Calculated properties

- Cs6 Mg1 O4 [P6₃mc], (112̄0)-oriented surface: r2SCAN+rVV10 (remark: perhaps lowered by a distortion) surface energy σ 0.18 J m-2
- Ir2 Nb2 Pr1 [I4/mmm]: PBEsol mean atomic volume 20.6 Å³/atom
- Na2CdCl4 [Pbam]: r2SCAN ΔH_f -1.79 eV/atom
- Ca2 Mo1 O5 [C2]: G0W0@r2SCAN, before the exciton theoretical G0W0 band gap without excitonic effects 5.24 eV
- Ga4 La1 Mn3 O12 [Im3̄]: r2SCAN+U (on a learned potential's structures, which DFT didn't relax again where its forces were small, with any size correction from that potential's own relaxations) (remark: here with no correction for the supercell's size) diffusion barrier of oxygen vacancies along the easiest route 0.72 eV
- Al1 Ni2 Y2 [Immm], (011)-oriented surface, no spin: r2SCAN vacuum work function 2.90 eV
- Ra3 S7 Sn2 [P2₁/c], substitutional K on the Ra site: the study of a defect (r2SCAN+rVV10, against HSE06's band edges, with one trapped carrier's self-interaction removed) formation energy of the dopant with the Fermi level at midgap -0.01 eV
- Ta1 V1 W1 [P4/nmm], (102)-oriented surface: r2SCAN surface energy σ 2.91 J m-2
- B2 Mo2 Os1 [P4/mbm]: r2SCAN magnetic moment per atom 0.00 μB/atom
- C2 Hf3 Si1 [P6₃/mmc]: r2SCAN elongation of the equilibrium crystal shape 1.24, flatness of the Wulff polyhedron 1, Wulff area fraction of the main facet family 49 %, average surface energy of the equilibrium crystal shape 2.29 J m-2, formation energy ΔE_f for a 5 nm crystallite -0.682 eV/atom, sphericity of the equilibrium crystal shape 0.93
- Al2 Ge1 N4 Zn1 [Pmn2₁]: HSE06 theoretical minimum vertical gap between the valence and conduction bands 4.42 eV, theoretical band gap including spin-orbit coupling 4.42 eV
- Cs2 Pb2 Se3 [C2/c]: r2SCAN+rVV10 mean atomic volume 36.4 Å³/atom
- Cu2 Zn1 Zr1 [Fm3̄m]: r2SCAN density ρ 8.06 g/cm³, E_compound − E_competing phases -3 meV/atom, cohesive energy 3.98 eV/atom, electronic DOS g(E_F) 0.31 per eV per atom
- TaWS4 [Pm]: r2SCAN+rVV10 magnetic moment per atom 0.00 μB/atom
- Ag1 Al4 Ga1 S8 [P4̄2m]: HSE06 theoretical minimum vertical gap between the valence and conduction bands 3.28 eV, theoretical band gap including spin-orbit coupling 3.02 eV, density ρ 2.93 g/cm³, E_compound − E_competing phases 22 meV/atom
- Ba1 Hf7 O16 Rh1 [P1], (111̄)-oriented surface: r2SCAN (remark: may be polar) surface energy σ 1.10 J m-2